Simulation summary

compound	symmetry	case	functional	remark	result
Bi2InS4I	C2/m	-	GGA-PBEsol	doubtful	hole conductivity effective mass (directional harmonic mean) 0.706 m₀
BaSr3O8	Pmm2	-	MGGAC	-	hole conductivity effective mass (directional harmonic mean) 2.303 m₀; median of the energy distribution of optical transitions 10.63 eV
Sn2S3Se	Cm	-	PBEsol+D3	doubtful	hole conductivity effective mass (directional harmonic mean) 0.578 m₀
SrPbBaBN3	I4/mmm	-	r²SCAN	doubtful	hole conductivity effective mass (directional harmonic mean) 0.659 m₀
CsRhSe2	P-3m1	-	GGA-PBEsol	-	hole conductivity effective mass (directional harmonic mean) 1.134 m₀; Hill shear modulus 30.76 GPa; E_VRH 78.50 GPa; C11 107.7 GPa; C12 38.94 GPa
MgCuP	F-43m	-	TASK	-	hole conductivity effective mass (directional harmonic mean) 0.330 m₀
VNICl3	P-1	sheet, 1L nanosheet	HLE17	doubtful	hole conductivity effective mass (directional harmonic mean) 1.961 m₀
AgZnVO4	I-4	-	HSE	doubtful	hole conductivity effective mass (directional harmonic mean) 5.719 m₀
Mg2Ge2PSb3	C2	-	GGA-PBEsol	-	hole conductivity effective mass (directional harmonic mean) 0.116 m₀; Hill shear modulus 19.49 GPa; E_VRH 51.49 GPa; highest Gamma-point phonon wavenumber of the calculated cell 349.0 1/cm; Voigt-Reuss-Hill Poisson ratio ν_VRH 0.321; longitudinal wave speed cL in a polycrystal 4.144 km/s
Sr5N2Se2	C2/m	-	r²SCAN	-	hole conductivity effective mass (directional harmonic mean) 1.688 m₀; Hill shear modulus 23.12 GPa; E_VRH 59.75 GPa; Voigt-Reuss-Hill Poisson ratio ν_VRH 0.292; longitudinal wave speed cL in a polycrystal 4.264 km/s; vt (polycrystal) 2.310 km/s
Al3Sc6In2GaN12	P-1	-	r²SCAN+rVV10	-	hole conductivity effective mass (directional harmonic mean) 0.708 m₀
Ga2GeTe	I-42d	-	GLLB-SC	-	hole conductivity effective mass (directional harmonic mean) 0.084 m₀
Ta2WMoO11	R3m	sheet, 1 layer	rVV10	doubtful	hole conductivity effective mass (directional harmonic mean) 2.229 m₀
Cu2SiS3	Cmc21	-	HSE	-	hole conductivity effective mass (directional harmonic mean) 0.733 m₀
AgInP2Se6	P-31c	sheet, 1L nanosheet	rVV10	-	hole conductivity effective mass (directional harmonic mean) 0.583 m₀
PbCdSn2S4	Pm	-	rVV10	doubtful	hole conductivity effective mass (directional harmonic mean) 0.344 m₀